DFT results

With HSE06, we obtain for the (101) facet of CaZr4Zn5 (P4/mmm) (9.9 Å film) (remark: doubtful: it includes the strain energy of another functional's geometry) a surface energy of 1.67 J/m2.